First-principles data

reaction chd* → cyclo[CH2CHCHCHCHCH]* + H* on Ru(0001) precovered with 1.3 dmpd per nm², 1.59 nm² cell, chd: 1,3-cyclohexadiene, dmpd: 2,4-dimethylpentadienyl
functional: optB88-vdW//rev-vdW-DF2
remark: the same calculation in rev-vdW-DF2 missed its lab check on clean surfaces' barriers
activation barrier from the adsorbed reactant: 0.20 eV

elementary step BH₂OC(CH₃)(CHC(CH₃)(O))* → BHOC(CH₃)(CHC(CH₃)(O))* + H* over the Co(0001) slab
functional: rev-vdW-DF2
remark: this method missed its lab check; a lower, chelated state may have been missed
activation barrier from the adsorbed reactant: 0.18 eV

the reaction CHCHC* → CHCC* + H* on Si-terminated ZrSi2(021) (axes c < a < b)
functional: RPBE//rev-vdW-DF2
remark: a much lower path may exist
activation barrier from the adsorbed reactant: 1.57 eV

decomposition of SiHCl₃* to SiHCl₂* + Cl* on the Co/Si termination of CoSi(100) in the presence of preadsorbed cobalt (20.5 atoms/nm²), A = 1.17 nm²
functional: rev-vdW-DF2
remark: this method missed its lab check on clean surfaces' barriers; it may split as it lands; further bonds break past the saddle
activation barrier from the adsorbed reactant: 0.23 eV

reaction MoH2Cp2* → MoH2(cyclo[CCHCHCHCH])(Cp)* + H* on Mo(110) precovered with 10.3 CO per nm², A = 1.75 nm²
functional: r2SCAN+rVV10//rev-vdW-DF2
remark: the same calculation in rev-vdW-DF2 missed its lab check on clean surfaces' barriers; an adsorbate's ring lies on the surface, and has nearly left its metal; an adsorbed state may be short-lived; the barrier may be far too high, as the path may not begin at the reactant's lowest pose
activation barrier from the adsorbed reactant: 1.26 eV

AlH(CH₃)₂(ads) → AlH(CH₃)(ads) + CH₃(ads) on the Al-terminated (110) surface of Al₃Ta at a CH₃O precoverage of 8.6 nm⁻², A = 1.4 nm²
functional: RPBE//rev-vdW-DF2
remark: the surface itself rearranges; the layer rearranges into a higher form than its reference, and a lower one may exist; an adsorbed state may be short-lived; the layer has a lower arrangement that the search missed; only an estimate, as no saddle converged; the reactant is unbound in this method, so this means little
activation barrier from the adsorbed reactant: 1.77 eV

AlH(CH₃)₂* → Al(CH₃)₂* + H* on Cl-precovered, Al-terminated Al₃Ti(110) (10.0 Cl/nm²), A = 1.4 nm²
functional: RPBE//rev-vdW-DF2
remark: the surface itself rearranges; an adsorbed state may be short-lived; the layer has a lower arrangement that the search missed; the barrier may be far too high, as the path may not begin at the reactant's lowest pose; the saddle has no imaginary mode on a rigid slab; may include a further rebuilding of the surface
activation barrier from the adsorbed reactant: 0.25 eV

reaction Ni(CH2CHCH)* → Ni* + CH2CHCH* on Ni/Si-terminated NiSi(010) (axes b < a < c)
functional: rev-vdW-DF2
remark: this method missed its lab check
activation barrier from the adsorbed reactant: 0.81 eV

reaction Ti(NH3)CpCl* → Ti(NH3)(Cp)* + Cl* on N/Ti-terminated TiN(100)
functional: RPBE//rev-vdW-DF2
remark: the top lies below the separated reactants or products
activation barrier from the adsorbed reactant: 0.64 eV

the reaction AlF3* → AlF2* + F* on Rh(100)
functional: optB88-vdW//rev-vdW-DF2
remark: the same calculation in rev-vdW-DF2 missed its lab check
activation barrier from the adsorbed reactant: 0.92 eV
energy of the transition state relative to the gas-phase reactant: -0.48 eV

decomposition of surface-bound CH₃CHC to surface-bound CH₂CHC and hydrogen adatom on Pt(111)
functional: optB88-vdW//rev-vdW-DF2
remark: the same calculation in rev-vdW-DF2 missed its lab check
activation barrier from the adsorbed reactant: 0.95 eV

reaction CH3* → CH2* + H* on Al-terminated γ-TiAl(110) precovered with 10.2 CH3 per nm², A = 1.37 nm²
functional: RPBE//rev-vdW-DF2
remark: the surface itself rearranges; the layer rearranges into a lower form than its reference; the layer has a lower arrangement that the search missed; counts from the reactant's rearranged layer; the top may be too high, as its layer is in a higher form than the reactant's; may include a further rebuilding of the surface
activation barrier from the adsorbed reactant: 0.68 eV
reverse activation barrier from the separately adsorbed products: 1.43 eV

Co(CO)₃(NO)* → Co(CO)₃* + NO* on Co/Si-terminated CoSi₂(110)
functional: rev-vdW-DF2
remark: this method missed its lab check; a bond is so stretched that an adsorbate may be little more than its pieces; a ligand is bound by another atom than usual; the saddle has no imaginary mode on a rigid slab; it probably has a faster way to split
activation barrier from the adsorbed reactant: 0.00 eV

surface dissociation step Hf(NH)F₃* + * → HfNF₃* + H* on Hf/N-terminated HfN(100)
functional: RPBE//rev-vdW-DF2
remark: the barrier may be too low, as DFT didn't follow the whole path
activation barrier from the adsorbed reactant: 1.25 eV

reaction Al(acac)Cl2* → AlCl2* + acac* on Al/Cu-terminated η2-CuAl(001) (axes b < c < a), acac: acetylacetonate
functional: r2SCAN+rVV10//rev-vdW-DF2
remark: the same calculation in rev-vdW-DF2 missed its lab check; the saddle has no imaginary mode on a rigid slab; the barrier may be too low, as DFT didn't follow the whole path
activation barrier from the adsorbed reactant: 1.75 eV
energy of the transition state relative to the gas-phase reactant: -0.73 eV

Si₃H₈* → SiH₃SiH₂* + SiH₃* on tetragonal MoSi₂(112) (Si-terminated) with 6.5 Br/nm² preadsorbed, A = 1.24 nm²
functional: optB88-vdW//rev-vdW-DF2
remark: the same calculation in rev-vdW-DF2 missed its lab check on clean surfaces' barriers; the surface itself rearranges; the layer has a lower arrangement that the search missed; the barrier may be too high, as the path starts above the reactants' lowest state; the layer rearranges into a higher form than its reference, and a lower one may exist
activation barrier from the adsorbed reactant: 1.94 eV

surface reaction Mo(HBr)(NH₂)Br(ads) → Mo(NH₂)Br(ads) + HBr(ads) on Mo/N-terminated β-Mo₂N(001)
functional: optB88-vdW//rev-vdW-DF2
remark: the same calculation in rev-vdW-DF2 missed its lab check
activation barrier from the adsorbed reactant: 0.11 eV

adsorbed CH₃CH₂CH₂ → adsorbed CH₃CH₂CH + adsorbed H on θ-CuAl₂(101) with Al/Cu termination
functional: RPBE//rev-vdW-DF2
activation barrier from the adsorbed reactant: 1.40 eV

reaction Ti(CH3)Cp2* → Ti(CH3)(Cp)* + (Cp)* on Si-terminated C49-TiSi2(021) (axes a < c < b)
functional: RPBE//rev-vdW-DF2
remark: DFT didn't follow the whole path
activation barrier from the adsorbed reactant: 1.57 eV

surface dissociation step CH₃CH₂CH₂CH₂* + * → CH₃CH₂CH₂CH* + H* on Al/Ru-terminated RuAl(110)
functional: rev-vdW-DF2
remark: this method missed its lab check
activation barrier from the adsorbed reactant: 0.21 eV

the reaction CHNH* → CH* + NH* on Sc/Si-terminated ScSi(010) (axes c < a < b)
functional: rev-vdW-DF2
remark: this method missed its lab check
activation barrier from the adsorbed reactant: 1.19 eV

CH₃OH* → CH₃O* + H* on the Al-terminated NiAl(100) surface
functional: r2SCAN+rVV10//rev-vdW-DF2
remark: the same calculation in rev-vdW-DF2 missed its lab check
activation barrier from the adsorbed reactant: 0.33 eV
energy of the transition state relative to the gas-phase reactant: -0.83 eV

SiH₃Cl* dissociation to SiH₂Cl* + H* over Si-precovered, Si-terminated NiSi₂(111) (15.6 adatoms/nm²), A = 1.15 nm²
functional: optB88-vdW//rev-vdW-DF2
remark: the same calculation in rev-vdW-DF2 missed its lab check on clean surfaces' barriers
activation barrier from the adsorbed reactant: 0.81 eV
energy of the transition state relative to the gas-phase reactant: 0.48 eV
energy of the transition state less that on the clean surface, both relative to the gas: 0.28 eV

surface dissociation step CH₃CH₂CH* + * → CH₃CH₂C* + H* on Si/Ti-terminated Ti₅Si₃(0001)
functional: rev-vdW-DF2
remark: this method missed its lab check; the program warned about an electronic state
activation barrier from the adsorbed reactant: 0.47 eV

AlH₂Br* → AlH₂* + Br* on the Al-terminated D0₂₃ ZrAl₃(110) surface
functional: r2SCAN+rVV10//rev-vdW-DF2
remark: the same calculation in rev-vdW-DF2 missed its lab check
activation barrier from the adsorbed reactant: 0.29 eV
energy of the transition state relative to the gas-phase reactant: -2.16 eV

CH₃CH* → CH₃C* + H* on the Al-terminated Ni₂Al₃(10-11) surface
functional: RPBE//rev-vdW-DF2
activation barrier from the adsorbed reactant: 1.53 eV

SiF* → F* + Si* on Ir(100)
functional: r2SCAN+rVV10//rev-vdW-DF2
remark: the same calculation in rev-vdW-DF2 missed its lab check
activation barrier from the adsorbed reactant: 2.51 eV

decomposition of surface-bound SiH(CH₃)₃ to surface-bound Si(CH₃)₃ and hydrogen adatom on Ni(111)
functional: rev-vdW-DF2
remark: this method missed its lab check; the path may rise further; it probably has a faster way to split; only an estimate, as no saddle converged
activation barrier from the adsorbed reactant: 0.25 eV
energy of the transition state relative to the gas-phase reactant: -0.16 eV

reaction SiH3N(CH3)2* → N(CH3)2* + SiH3* on Si-terminated PtSi(011) (axes b < a < c) precovered with 5.1 F per nm², A = 1.58 nm²
functional: optB88-vdW//rev-vdW-DF2
remark: the same calculation in rev-vdW-DF2 missed its lab check on clean surfaces' barriers; the surface itself rearranges; the layer rearranges into a higher form than its reference, and a lower one may exist
activation barrier from the adsorbed reactant: 0.84 eV

CCHCHCHCC* decomposition to CCHCHCHC* + C* on Si-terminated TiSi (210) (axes ordered b < c < a)
functional: rev-vdW-DF2
remark: this method missed its lab check
activation barrier from the adsorbed reactant: 1.22 eV